Calculated properties

Formula & System & Method & Remark & Average bond length for the stretching mode [angstrom] \\
\hline
α-cristobalite SiO$_{2}$(101) surface with 4.9 single silanol groups per nm² & band of the Si-O stretch of OH bonded to Si (one mode per cell) at the reacting site after the step O-SiMe3* + MgCp2 → O-Mg(C5H5)* + Si(C5H5)Me3 (earlier: SiMe3(NMe2) binds at O-H and loses NMe2 as HNMe2), computational cell 1.6 nm² in area & PBEsol & the product may have lower forms & 1.639 \\